Computed values

| Crystal | Space group | Functional | Remark | Energy of mixing ΔE_mix (reference states: CrAu5 and MoAu5, both in space group C2/m) [meV per atom] |
|---|---|---|---|---|
| CrMoAu10 | C2/m | DFT-LDA | doubtful: it includes the strain energy of another functional's geometry | 9.247 |